First-principles data

Task: estimate the r2SCAN result for Nb8Au (I4/mmm) (+2% biaxial strain in the (001) plane, other dimensions held).
Answer: nearest-neighbor distance averaged over all atoms 2.867 angstrom, min. Nb–1NN distance 2.830 angstrom and largest Nb–ligand distance in the first coordination shell 3.403 angstrom

Task: estimate the PBEsol result for Co5Cu2Ru (No. 187) (shear strain of +2.25% between the [11-20] and [0001] directions).
Answer: nearest-neighbor distance averaged over all atoms 2.443 angstrom, min. Co–1NN distance 2.397 angstrom and largest Co–ligand distance in the first coordination shell 2.565 angstrom

Task: estimate the HSE06 result for Al4GeO14Si3 (No. 166) (cell parameters taken from Sc4Si3GeO14).
Answer: nearest-neighbor distance averaged over all atoms 1.855 angstrom and average distance from the Al site to its first coordination shell 2.213 angstrom

Q: What does r2SCAN give for Fe2PtV3 (No. 156) (cell parameters taken from Mn3Fe2Pt)?
A: The nearest-neighbor distance averaged over all atoms is 2.538 angstrom and the mean bond length between the V site and its 12 nearest neighbours is 2.688 angstrom.

Q: What does PBEsol give for BaHf2O6Pb (No. 25) (shear strain of +6.75% between the [001] and [010] directions)?
A: The nearest-neighbor distance averaged over all atoms is 2.165 angstrom, the min. O–1NN distance is 2.012 angstrom and the largest O–ligand distance in the first coordination shell is 2.139 angstrom.

Task: estimate the rVV10 result for STe3TiV (No. 156) (cell parameters taken from TiTaSTe3).
Answer: nearest-neighbor distance averaged over all atoms 2.660 angstrom and mean bond length between the V site and its 3 nearest neighbours 2.390 angstrom

Task: estimate the r2SCAN+D3(BJ) result for zirconium diselenide (No. 166) (cell parameters taken from ZrS2).
Answer: nearest-neighbor distance averaged over all atoms 2.651 angstrom and mean bond length between the Se site and its 3 nearest neighbours 2.651 angstrom

Task: estimate the r2SCAN result for Al4YZn (No. 216) (cell parameters taken from YMgAl4).
Answer: nearest-neighbor distance averaged over all atoms 2.896 angstrom and mean bond length between the Zn site and its 16 nearest neighbours 3.248 angstrom

Q: What does PBEsol give for Fe4Ga3Zn (No. 166) (-2.4% axial strain along [1-100] at fixed cross-section)?
A: The nearest-neighbor distance averaged over all atoms is 2.419 angstrom, the min. Ga–1NN distance is 2.417 angstrom and the largest Ga–ligand distance in the first coordination shell is 2.488 angstrom.

Q: What does HSE06 give for Al3As6Ga4Sb (No. 160) (shear strain of +0.75% between the [11-20] and [0001] directions)?
A: The nearest-neighbor distance averaged over all atoms is 2.470 angstrom, the min. As–1NN distance is 2.454 angstrom and the largest As–ligand distance in the first coordination shell is 2.483 angstrom.

Q: What does PBEsol give for CaCoZn3 (No. 221) (cell parameters taken from BaCoZn3)?
A: The nearest-neighbor distance averaged over all atoms is 2.536 angstrom and the mean bond length between the Ca site and its 12 nearest neighbours is 3.311 angstrom.

Q: What does PBEsol give for Cr8GaIn (No. 83) (shear strain of +4.5% between the [110] and [001] directions)?
A: The nearest-neighbor distance averaged over all atoms is 2.403 angstrom, the min. In–1NN distance is 2.634 angstrom and the largest In–ligand distance in the first coordination shell is 2.931 angstrom.

Task: estimate the HSE06 result for Ga2GeO7Sn (No. 8) (cell parameters taken from In2SnGeO7).
Answer: nearest-neighbor distance averaged over all atoms 1.861 angstrom and mean bond length between the Ga site and its 6 nearest neighbours 2.201 angstrom

Q: What does r2SCAN give for Al3As2GaN2 (No. 8) (biaxially strained by -1.5% in the (010) plane, cell otherwise fixed)?
A: The nearest-neighbor distance averaged over all atoms is 2.058 angstrom, the min. N–1NN distance is 1.949 angstrom and the largest N–ligand distance in the first coordination shell is 2.024 angstrom.

Task: estimate the r2SCAN result for H6InLa (No. 166) (cell parameters taken from LaRhH6).
Answer: nearest-neighbor distance averaged over all atoms 1.934 angstrom and mean bond length between the In site and its 6 nearest neighbours 1.850 angstrom

Task: estimate the r2SCAN result for Ag3Co3W2 (No. 38) (shear strain of +0.75% between the [100] and [001] directions).
Answer: nearest-neighbor distance averaged over all atoms 2.463 angstrom, min. Ag–1NN distance 2.614 angstrom and largest Ag–ligand distance in the first coordination shell 2.967 angstrom